Calculated properties

crystal, symmetry, case, method, result
Al₃In₃P₄As₂, "Cm, #8", -, PET-MAD-S 1.6+D3(BJ) (machine-learned potential), VRH shear modulus G 35.78 GPa; E_Hill 91.76 GPa; highest Gamma-point phonon wavenumber of the calculated cell 422.0 1/cm; alloy formation enthalpy from the Cm parent compounds In₃P₂As and Al₃P₂As 18.19 meV atom⁻¹; Poisson's ratio from the Hill-averaged bulk and shear moduli 0.282; empirical-model Hv 5.403 GPa
(001) tetragonal barium dioxide surface, "I4/mmm, #139", film 10.4 angstroms in thickness, HSE06@PBE, conduction band minimum below the vacuum level 1.60 eV